First-principles data

Hf2TiNi4Si4 (space group Immm), neutral Si vacancy (V_Si) (next to 2 Hf, 6 Ni and 1 Ti), relative to the pure elements, supercell of 33 atoms by r²SCAN => defect formation energy 3.71 eV
Ru3Ir2Co (space group P-3m1), Pt substituting for Ir (Pt_Ir), dopant: Pt, 25% by r²SCAN => DOS near EF (about ±0.4 eV) 1.032 states/eV per atom, spin polarization P close to the Fermi level -5.57 %, total magnetic moment per cell 5.343 Bohr magnetons, largest local magnetic moment (spin contribution) 2.001 Bohr magnetons
Cs2CuAuI6 (space group I4/mmm), (100) surface, 16.1 Å film by HSE06 => CBM depth below vacuum 4.79 eV
RuSbAs (space group P21/c), (010) surface, 12.8 Å film by LDA => ionization potential (IP) 5.00 eV
Al4P2BiAs (space group I-4) by PBEsol+D3(BJ) => harmonic mean of the directional hole effective masses 0.251 m_e, ΔE_mix vs. I-42d Al2PBi and I-42d Al2PAs 20.40 meV per atom
TaNbZn6 (space group Pmm2) by PBEsol => DOS near EF (about ±0.4 eV) 0.537 states/eV per atom, ΔE_mix vs. P-6m2 TaZn3 and P-6m2 NbZn3 1.159 meV per atom
MnPt2Cu6(100) surface (space group C2/m), 10.5 Å thin film by r²SCAN (remark: not the ground state) => net magnetic moment μ 0.49 μB/atom
Zr2Si (space group I4/mcm), Na substituting for Si (Na_Si), 1 of 8 replaced by r²SCAN => DOS near EF (about ±0.4 eV) 0.590 states/eV per atom